First-principles data

* Mn$_{2}$CoNi in Pmmm, #47, (001) in-plane biaxial strain of -1.5%: DFT-PBEsol longest distance from Ni to its first shell of neighbours 2.477 Å, strain normal to the (001) plane 0.919 %